crystal & symmetry & method & remark & result \\
\hline
AuLuBa2O4(110) slab & P4/mmm, #123 & r²SCAN & may be polar & E_surf 1.6 J/m2 \\
N3SeS4Cl5 & P2_1/c, #14 & r2SCAN+rVV10 & - & E_form 0.0 eV per atom \\